DFT results

HSE06 on r2SCAN geometries run on non-crystalline Ga-Zn oxide of metal composition Ga:Zn = 5:1, 12 Zn atoms, defect-free, quenched sample 2 (remark: such values missed their lab check; a learned potential made the glass) finished: absolute zinc-67 quadrupolar coupling C_Q averaged over all zinc atoms = 23.5 MHz, mean absolute value of C_Q (e²qQ/h) for ⁶⁷Zn in the 8 ZnO4 polyhedra = 25.8 MHz, mean absolute value of C_Q (e²qQ/h) for ⁶⁷Zn in the 4 ZnO5 polyhedra = 19.0 MHz
r2SCAN on HSE06 geometries run on corundum (Al2O3), complex formed by a Si-for-Al substitution and an Al vacancy, charge 0, spin 1, about C1 symmetry, nucleus: Al with 6 O at 1.82 to 1.99 Å, 1.94 Å from the atom with the most spin (remark: the isotropic part lacks core polarization) finished: ²⁷Al isotropic hyperfine coupling constant = -9.94 MHz, ²⁷Al anisotropic hyperfine constant b (A∥ = a + 2b) = 0.49 MHz